Computed values

r²SCAN+rVV10 gives cubic LaZn (100) on a C49 zirconium disilicide (010) substrate an ideal work of separation (W_sep) of 3.60 J/m2, a shortest interatomic distance across the interface of 3.09 Å and a work function of the film minus that of the substrate of -2.43 eV.
r²SCAN+rVV10 predicts that cubic potassium hexachloropalladate(IV) (100) on a cubic lanthanum phosphide (100) substrate has an ideal work of separation (W_sep) of 0.433 J/m2, a shortest interatomic distance across the interface of 2.42 Å and an interface dipole (ID) of 0.809 eV.
r²SCAN+rVV10 gives γ-Bi2MoO6 (100) on a hexagonal molybdenum diselenide (0001) substrate an ideal work of separation (W_sep) of 0.337 J/m2, a shortest interatomic distance across the interface of 3.00 Å and an interface dipole (ID) of 0.254 eV.
r²SCAN+rVV10 gives hexagonal Pt2Ge (11-21) on a fcc aluminum (111) substrate an ideal work of separation (W_sep) of 3.16 J/m2, a shortest interatomic distance across the interface of 2.49 Å and a work function of the film minus that of the substrate of 1.13 eV.
r²SCAN+rVV10 gives Cu3Au-type PaIr3 (100) on a tetragonal iron platinum (001) substrate an ideal work of separation (W_sep) of 6.16 J/m2, a shortest interatomic distance across the interface of 2.61 Å and a work function of the film minus that of the substrate of 0.599 eV.
r²SCAN+rVV10 predicts that a Cu3Au (111) coating on Al-terminated 211 MAX-structured vanadium aluminum carbide (0001) has a separation work of 3.16 J/m2, a min(W_sep, 2γ_metal) of 3.16 J/m2, a Young contact angle θ_Y of 19.8 degrees and an interfacial distance of 2.17 Å.
r²SCAN+rVV10 predicts that fluorite-type mercuric fluoride (111) on a fluorite calcium fluoride (111) substrate has an ideal work of separation (W_sep) of 1.06 J/m2, a shortest interatomic distance across the interface of 2.36 Å and an interface dipole (ID) of 0.400 eV.
r²SCAN+rVV10 gives rhombohedral Pt3Te4 (0001) on a cubic cobalt disilicide (111) substrate an ideal work of separation (W_sep) of 0.944 J/m2, a shortest interatomic distance across the interface of 2.61 Å and a work function of the film minus that of the substrate of -0.486 eV.
r²SCAN+rVV10 gives orthorhombic chromium monoboride (111) on a tetragonal copper aluminum disulfide (101) substrate (remark: this method failed a lab check: work of separation) an ideal work of separation (W_sep) of 1.29 J/m2.
r²SCAN+rVV10 gives cubic gallium arsenide (110) on an orthorhombic dicalcium silicate (100) substrate an ideal work of separation (W_sep) of 0.456 J/m2, a shortest interatomic distance across the interface of 1.97 Å and an interface dipole (ID) of 1.73 eV.
r²SCAN+rVV10 gives silicon carbide (100) (F-43m) on a tetragonal barium orthoplumbate (001) substrate an ideal work of separation (W_sep) of 3.23 J/m2, a shortest interatomic distance across the interface of 1.61 Å and an interface dipole (ID) of 2.98 eV.
r²SCAN+rVV10 predicts that P63/m Ca5P3O12F(0001) on P63/mmc MoTe2(0001) has an ideal work of separation (W_sep) of 0.312 J/m2, a shortest interatomic distance across the interface of 3.17 Å and an interface dipole (ID) of -0.180 eV.